[r²SCAN] triclinic Rb₂U₃O₈(TeO₃)₂ (P1̄): energy separation between the two highest valence bands = 0.30 eV
[r2SCAN+rVV10] lucabindiite (KAs₄O₆Cl): energy separation between the two highest valence bands = 0.18 eV
[r2SCAN+rVV10] tetragonal CsTlSnCl₄ (I4mm): energy separation between the two highest valence bands = 2.62 eV
[r²SCAN] orthorhombic Ni₃V₂Se₈ (Pbam): energy separation between the two highest valence bands = 0.00 eV
[r2SCAN+rVV10] orthorhombic Bi₂ZrS₅ (Cmcm): energy separation between the two highest valence bands = 0.34 eV
[r²SCAN] monoclinic Ta₁₂WO₃₃ (C2): energy separation between the two highest valence bands = 0.23 eV
[r2SCAN+rVV10] orthorhombic CsK₅O₂I₂ (Cmmm): energy separation between the two highest valence bands = 0.18 eV
[r2SCAN+rVV10] triclinic C₁₄H₁₅N₅S (P1̄): energy separation between the two highest valence bands = 0.53 eV
[r2SCAN+rVV10] orthorhombic KAu₂AsS₄ (I222): energy separation between the two highest valence bands = 0.71 eV
[r2SCAN+rVV10] Cs2TlInBr6 (Fm-3m): energy separation between the two highest valence bands = 0.92 eV
[r2SCAN+rVV10] triclinic C₁₁H₁₂Cl₃NO₃ (P1̄): energy separation between the two highest valence bands = 0.14 eV
[r2SCAN+rVV10] cubic NaCu₃TiTe₄ (P4̄3m): energy separation between the two highest valence bands = 0.00 eV